DFT results

Task: estimate the DFT-HSE06 result for trigonal As2Ge5Si7 (P3m1).
Answer: calculated band gap 0.91 eV